1. BiCu4In4Sb3 (P-43m, No. 215): PBEsol formation energy referenced to the F-43m phases of InCuSb and InCuBi 0.475 meV per atom
2. Bi3Cu4In4Sb (P-43m, No. 215): PBEsol formation energy referenced to the F-43m phases of InCuSb and InCuBi -0.474 meV per atom